Calculations on Ba5P4 (space group Cmce) (+3% biaxial strain in the (001) plane, other dimensions held) with r²SCAN yield a strain-induced change in total energy of 15.96 meV per atom and a mean in-plane stress (negative in compression) of 2.434 GPa.
With GGA-PBEsol, we obtain for Tm2In (space group P6_3/mmc) (at 4 gigapascals) a net magnetic moment μ of 0.9 μB per atom.
Calculations on ZnSnO3 (space group Amm2) with CAM-B3LYP yield a calculated band gap of 5.2 eV. Experimentally, ZnSnO3 (phase not stated) has a band gap of 3.5 eV (1e+20 carriers per cm³).
Calculations on Ni2CuGa (space group I-4m2) (constrained to the Ni2CuAl lattice) with BEEF-vdW yield a direction-averaged ρλ of 8.627 10⁻¹⁶ Ω m², a (ρλ)_ab of 10.45 10⁻¹⁶ Ω m² and a c-axis resistivity–mean free path product of 6.394 10⁻¹⁶ Ω m².
Calculations on B5P2AsBi2 (space group C2) with r²SCAN yield a calculated direct band gap of 1.676 eV.
Calculations on MgCd3Te4 (space group Amm2) with GGA-PBEsol (remark: without LO-TO splitting) yield a highest optical phonon frequency at Γ of 250 cm-1.
With HISS, we obtain for Ti4Al3 (space group P6/mmm) (applied [1-100]–[0001] shear of +4.5%) a lowest q = 0 optical phonon frequency ν_opt (minus sign if imaginary) of 150.2 cm-1.
With r²SCAN, we obtain for Li3MoO3F3 (space group R3) (at 4.5 gigapascals) a calculated direct band gap of 4.629 eV.
With MS-PBEl, we obtain for RhRu (space group Pm-3m) a net magnetic moment μ of 0.6 μB per atom.
Calculations on V6GeSi (space group Pm-3) with rVV10 (remark: doubtful: it includes the strain energy of another functional's geometry) yield an enthalpy of formation of -0.3 eV per atom.
Calculations on BaRuAs2 (space group R-3m) with r2SCAN+SOC yield a density of states N(E) averaged over approximately E_F ± 0.2 eV of 0.524 states/eV per atom.
Calculations on NaGaSnS4 (space group I-4) with GGA-PBEsol yield a Debye temperature from elastic constants of 200.2 K.
Calculations on Mo2Ru (space group I4/mmm) with GGA-PBEsol yield a density of states N(E) averaged over approximately E_F ± 0.2 eV of 1.246 states/eV per atom, a Fermi velocity averaged over the Fermi surface of 4.064 10⁵ m/s, a ħω_p (directional average) of 7.437 eV, a free-carrier plasma energy in the ab plane of 7.720 eV, a c-axis unscreened plasma energy of 6.834 eV and a direction-averaged ρλ of 4.891 10⁻¹⁶ Ω m².
Calculations on LaY3Te4F4 (space group P2/m) with LDA (remark: doubtful: the gap is so narrow that the bands may be inverted) yield a conduction-band effective mass of 0.33 mₑ.
Calculations on AlGe (space group Cmc21) with LDA yield a density of states N(E) averaged over approximately E_F ± 0.2 eV of 0.161 states/eV per atom and a Fermi velocity averaged over the Fermi surface of 10.51 10⁵ m/s.
With RS-DDH, we obtain for CsAuMgTe2 (space group Cmme) a calculated direct band gap of 3.596 eV.
Calculations on CuTi2As3 (space group P-4m2) with PET-OMat-S (machine-learned potential) yield a cell volume per atom of 16 A^3/atom.
Calculations on ZnTiTeO6 (space group P312) with LDA yield a calculated direct band gap of 2.142 eV.
Calculations on Ba3Y (space group Fm-3m) with AM05 yield a calculated band gap of 0.0 eV.
With SCAN+rVV10, we obtain for double perovskite Ba2YSbO6 an enthalpy of formation of -3.1 eV per atom.
Calculations on InSnTe3 (space group P-31m) with r2SCAN+D3(BJ) yield a calculated band gap of 0.5 eV.
With HSE06, we obtain for In2Al2NP3 (space group P3m1) a lowest q = 0 optical phonon frequency ν_opt (minus sign if imaginary) of 62.67 cm-1.
With r²SCAN, we obtain for CoPd3 (space group P4/mmm) (+2% biaxial strain in the (001) plane) a net magnetic moment μ of 0.8 μB per atom. When unstrained CoPd3 (phase not stated) is measured, the saturation moment per atom is 0.85 μB (extrapolated to 0 K and infinite field, magnetic induction).
With GGA-PBEsol, we obtain for In5N3As2 (space group C2) an incompressibility of 92 GPa.
With PET-MAD-S 1.6 (machine-learned potential), we obtain for Sc2GaAl3N6 (space group P3m1) a cell volume per atom of 9 A^3/atom.
With GGA-PBEsol, we obtain for Sc3CoIn2 (space group P4/mmm) (ε_biax = -2.4% in the (110) plane) a cell volume per atom of 19 A^3/atom.
Calculations on Ti2IrAl3 (space group R-3m) with TM yield a cell volume per atom of 15 A^3/atom.
With TPSSh, we obtain for Cu2HgSiSeS2Te (space group Cm) a calculated direct band gap of 1.036 eV.
With r2SCAN+rVV10, we obtain for Au3InAl2 (space group P4/mmm) an enthalpy of formation of -0.2 eV per atom.
With r²SCAN, we obtain for SrZn3Ag2 (space group P6/mmm) an enthalpy of formation of -0.2 eV per atom.
Calculations on Al5As4Sb (space group I-4) (+1.6% [001] uniaxial strain) with DD-RSH-CAM yield a calculated direct band gap of 2.306 eV.
Calculations on Zr4PtGa (space group I422) with r²SCAN yield a unit-cell parameter a of 6.710 angstrom, a unit-cell parameter c of 5.403 angstrom, a volumetric mass density of 8.597 g/cm³ and a mean nearest-neighbour (NN) spacing of 2.813 angstrom.